{"formula": "NbHf3O8", "sg": "P2/m", "case": "+3% uniaxial strain along [010]", "xc": "DFT-r2SCAN", "calculated band-gap energy [eV]": 0.00}
{"formula": "Bi1 I6 Sb1", "case": "two-dimensional structure, uniaxial strain of -1% parallel to the shortest primitive vector", "xc": "DFT-r2SCAN", "EA [eV]": 3.97}
{"formula": "T2-MgAl2C2", "sg": "P-3m1", "case": "(0001) in-plane biaxial strain of +1.2%", "xc": "DFT-PBE", "electron effective mass m* [m₀]": 0.37}
{"formula": "As1 Ca1 S1 Y1", "sg": "P4/mmm", "xc": "rev-vdW-DF2", "C33 [GPa]": 158.5, "C44 [GPa]": 40.00}
{"formula": "As2 La1 Rh2", "sg": "P4/nmm", "case": "(001) in-plane biaxial strain of +1.5%", "xc": "DFT-r2SCAN", "electronic density of states near the Fermi level (within about 0.2 eV) [states/eV per atom]": 0.713, "total energy per atom referenced to zero strain [meV atom⁻¹]": 4.253, "avg. in-plane stress (+ = tension) [GPa]": 2.274}
{"formula": "Cd1 Cu2 O3", "sg": "P3m1", "case": "(0001) in-plane biaxial strain of -1.6%", "xc": "DFT-PBEsol", "strain perpendicular to the (0001) plane [%]": 1.717}
{"formula": "Hf1 Nb1 Si2", "sg": "R-3m", "xc": "DFT-r2SCAN", "electronic density of states near the Fermi level (within about 0.2 eV) [states/eV per atom]": 0.542, "mean carrier speed at the Fermi energy [10⁵ m/s]": 4.196}
{"formula": "Nd2 Ni7 Si4", "sg": "Pmn2_1", "xc": "DFT-PBE", "average volume per atom [Å³/atom]": 14.4}
{"formula": "Al1 In2 N3", "sg": "I-4m2", "case": "keeping the Ga2AlN3 lattice", "xc": "DFT-PBEsol", "remark": "without LO-TO splitting", "maximum zone-center phonon frequency (no LO-TO splitting) [cm^-1]": 885}
{"formula": "WC-type molybdenum monocarbide", "case": "pressurized to 12 GPa", "xc": "MS2", "electronic density of states near the Fermi level (within about 0.2 eV) [states/eV per atom]": 0.193, "mean carrier speed at the Fermi energy [10⁵ m/s]": 5.827, "direction-averaged ωp [eV]": 4.219, "Drude plasma frequency for light polarized in the basal plane [eV]": 4.365, "Drude plasma energy ħω_p along the c axis [eV]": 3.911, "product of resistivity and electron mean free path, averaged over directions [10⁻¹⁶ Ω m²]": 16.96}
{"formula": "Mo2C", "sg": "Pbcn", "case": "+1.5% uniaxial strain along [100]", "xc": "DFT-PBE", "distance from Mo to its farthest first-shell neighbor [angstrom]": 2.126, "average transverse strain [%]": -0.497}
{"formula": "Al1 As1 In2 P2", "sg": "P3m1", "xc": "DFT-PBE", "B0 [GPa]": 61}
{"formula": "Ag3 Co1", "sg": "Pmm2", "case": "ε_[100] = -1.5%, uniaxial", "xc": "DFT-PBEsol", "electronic density of states near the Fermi level (within about 0.2 eV) [states/eV per atom]": 0.962, "electron spin polarization in an energy window around EF [%]": -69.32, "maximum local spin moment [μ_B]": 1.724, "total energy per atom referenced to zero strain [meV atom⁻¹]": 1.774, "uniaxial stress (tension positive) [GPa]": -2.717}
{"formula": "Cd1 O3 V1", "sg": "P4mm", "xc": "MACE-MPA-0 (machine-learned potential)", "remark": "without LO-TO splitting", "maximum zone-center phonon frequency (no LO-TO splitting) [cm^-1]": 766}
{"formula": "inverse Heusler Mn2CoAl", "sg": "F-43m", "case": "+1.6% biaxial strain in the (001) plane", "xc": "DFT-PBE", "remark": "doubtful", "maximum local spin moment [μ_B]": 2.465}
{"formula": "Sr2Sn2As3Cl3", "sg": "Cm", "xc": "rev-vdW-DF2", "remark": "doubtful", "lattice constant b [angstrom]": 4.277, "c-axis length [angstrom]": 8.996, "mean nearest-neighbour (NN) spacing [angstrom]": 2.829, "shortest Sr nearest-neighbour distance [angstrom]": 2.827, "distance from Sr to its farthest first-shell neighbor [angstrom]": 3.299}
{"formula": "C1 Hf4 N4 Zr1", "sg": "R3m", "xc": "DFT-PBE", "remark": "doubtful: it includes the strain energy of another functional's geometry", "formation energy [eV/atom]": -1.59}
{"formula": "Ba1 Ca1 O6 Ti2", "sg": "Fm-3m", "case": "(111) in-plane biaxial strain of +1.5%", "xc": "vdW-DF-cx", "remark": "doubtful: the result may have an error that comes from the set-up or the analysis", "hole conductivity effective mass (directional harmonic mean) [m₀]": 1.251}
{"formula": "MgPbSn", "sg": "Fmmm", "case": "on the lattice of AgPbSn", "xc": "r2SCAN+rVV10", "electronic density of states near the Fermi level (within about 0.2 eV) [states/eV per atom]": 0.442}
{"formula": "As4 Cd1 Ge1 N2", "sg": "P-6m2", "xc": "MACE-MPA-0 (machine-learned potential)", "remark": "doubtful: it relaxed to a cell whose proportions differ from the given one's by over 8%; without LO-TO splitting", "maximum zone-center phonon frequency (no LO-TO splitting) [cm^-1]": 529}
{"formula": "Mo1 O6 Te1", "sg": "P2_1/m", "xc": "DFT-PBE", "remark": "doubtful", "electronic density of states near the Fermi level (within about 0.4 eV) [states/eV per atom]": 0.208}
{"formula": "NbMoGe2Si2", "sg": "F222", "xc": "MS2", "electronic density of states near the Fermi level (within about 0.2 eV) [states/eV per atom]": 0.443}
{"formula": "Cd4 Se1 Te3", "sg": "Pm", "xc": "DFT-PBEsol", "average volume per atom [Å³/atom]": 32.6}
{"formula": "FeSn2 (iron distannide)", "sg": "Fmmm", "case": "ε_[001] = +2%, uniaxial", "xc": "WC", "calculated band-gap energy [eV]": 0.00}
{"formula": "Ta2NbP3", "sg": "P-6", "xc": "PET-OMat-S (machine-learned potential)", "lowest optical phonon frequency at Γ (imaginary shown as negative) [cm^-1]": 17.10}
{"formula": "WTiO4", "sg": "Cmmm", "case": "+1% biaxial strain in the (010) plane", "xc": "PET-OMat-S (machine-learned potential)", "remark": "doubtful: it relaxed to a cell whose proportions differ from the given one's by over 8%", "average volume per atom [Å³/atom]": 11.7}
{"formula": "2H delafossite silver cobalt oxide", "case": "(0001) in-plane biaxial strain of +1.5%", "xc": "DFT-HSE06", "remark": "doubtful: the step to a band edge, which was taken from another method's bands, may not hold here", "calculated minimum vertical band gap [eV]": 3.024}
{"formula": "β-silicon nitride", "case": "(0001) in-plane biaxial strain of -1.5%", "xc": "DFT-PBE", "calculated minimum vertical band gap [eV]": 4.306, "measured": "unstrained Si3N4 (γ, spinel, Fd-3m): band gap = 5.05 eV (direct)"}
{"formula": "Fe2 Se1 Te1", "sg": "Pmmn", "xc": "DFT-PBEsol", "electronic density of states near the Fermi level (within about 0.2 eV) [states/eV per atom]": 0.990, "electron spin polarization in an energy window around EF [%]": -22.54, "maximum local spin moment [μ_B]": 1.612}
{"formula": "BP", "sg": "Fmm2", "xc": "rev-vdW-DF2", "density [g/cc]": 2.102, "mean nearest-neighbour (NN) spacing [angstrom]": 1.854, "lattice parameter a [angstrom]": 3.216, "lattice constant b [angstrom]": 7.389, "c-axis length [angstrom]": 5.556, "P-site bond length averaged over the 3 nearest neighbours [angstrom]": 1.854, "measured": "BP (sphalerite, F-43m): density = 2.97 g/cm³ (theoretical (X-ray) density)"}
{"formula": "Pb3HfZr2O9", "sg": "Cmmm", "xc": "DFT-r2SCAN", "remark": "doubtful", "electron effective mass m* [m₀]": 0.31}
{"formula": "Ba3HfZr2O9", "sg": "P4/mmm", "xc": "MACE-MPA-0 (machine-learned potential)", "formation energy [eV/atom]": -3.43}